First-principles data

When tetragonal SrMg3La2 (P4/mmm, #123) is calculated with MACE-MPA-0 (machine-learned potential), the E_f is -0.09 eV atom⁻¹.